Calculated properties

| Compound | Symmetry | Theory | Result |
|---|---|---|---|
| MgNi | Fd3̄m, cubic | r²SCAN | d_NN(Ni–Ni) 2.40 Å; distance between the nearest magnesium and nickel atoms 2.74 Å |
| MnAuZn₂ | I4/mmm, tetragonal | r²SCAN | bare conduction-electron plasma energy E_p 7.16 eV; minimum Drude plasma frequency over polarization directions 6.98 eV; first (lowest) plasmon energy 12.18 eV; −Re(ε)/Im(ε) at a wavelength of 633 nm 0.47; solar absorptance of an opaque sample 35 %; T_vis of a 10 nm film 35 % |
| Pa2PuO6 | P-3m1 | r²SCAN | density of states at the Fermi level with spin-orbit coupling 0.42 per eV per atom |
| Sr₄Ge₂Bi₅ | P2/m, monoclinic | r²SCAN+rVV10 | number of electrons in occupied 6p states per Bi atom 3.8; Bi 6p-band center vs. E_F (occupied states) -2.29 eV |
| Sc₄ZrPd | P4/mmm, tetragonal | r²SCAN | distance between the nearest scandium and palladium atoms 2.84 Å; distance between the nearest scandium and zirconium atoms 3.18 Å |
| Ac(CN₂)F | Cmcm, orthorhombic | r²SCAN | number of electrons in occupied 6d states per Ac atom 1.0; barycentre of the filled part of the Ac 6d band referenced to the valence band edge E_v -4.08 eV; number of electrons in occupied 5f states per Ac atom 0.4; barycentre of the filled part of the Ac 5f band referenced to the valence band edge E_v -3.56 eV; number of electrons in occupied 2p states per C atom 1.9; barycentre of the filled part of the C 2p band referenced to the valence band edge E_v -4.97 eV |
| CaCu5-type YNi₅ | - | r²SCAN | total magnetic moment per atom 0.32 Bohr magnetons per atom |
| Na₃MnCr₃S₈ | R3̄m, rhombohedral | HSE06 | calculated smallest direct gap 1.40 eV |
| Y₂Cu₃Ga₄Al | P4̄m2, tetragonal | r²SCAN | volume per atom 17.2 A^3/atom |
| NaFe3(SO4)2(OH)6 | C2 | r²SCAN+U | max. atomic-sphere spin moment m_s 4.04 Bohr magnetons |
| K₄ZnPu₃O₁₂ | Im3̄m, cubic | r²SCAN | electron effective mass 4.00 m_0 |
| Sr₃Pd₇Au₂ | R3̄m, rhombohedral | r²SCAN | density of states at the Fermi level 0.43 per eV per atom |
| CrGa₂Sb₂ | Ibam, orthorhombic | r²SCAN | 3d-projected local density of states at the Fermi level per eV per chromium atom 0.17; 4s-projected local density of states at the Fermi level per eV per gallium atom 0.012; 4p-projected local density of states at the Fermi level per eV per gallium atom 0.042; 5s-projected local density of states at the Fermi level per eV per antimony atom 0.007; 5p-projected local density of states at the Fermi level per eV per antimony atom 0.088 |
| CoNiAs | P4/nmm, tetragonal | r²SCAN | Im ε_inter at ħω = 3 eV 11; Im ε_inter at ħω = 5 eV 6.9 |
| TiFe₆Al | P4/mmm, tetragonal | r²SCAN | real part of the dielectric function at 633 nm -3.7; optical dielectric constant (imaginary part, 633 nm) 25 |
| CuGaRhO4 | Imma | r²SCAN+U | mean net atomic charge of Cu from Bader analysis 1.15 e; mean net atomic charge of Ga from Bader analysis 1.98 e; mean net atomic charge of Rh from Bader analysis 1.40 e; mean net atomic charge of O from Bader analysis -1.13 e |